Crystal; Space group; Case; Theory; Result
tetragonal Al2GaScN4; P4mm; uniaxial [001] strain of +2%; PW91; calculated band gap Eg 0.80 eV
AlB2N2P; I-4m2; -2.4% biaxial strain in the (001) plane; DFT (PBEsol); "modulus of rigidity (Hill average) 171.3 GPa; E_Hill 416.7 GPa; elastic constant C11 526.2 GPa; elastic constant C12 45.27 GPa; elastic constant C13 150.9 GPa"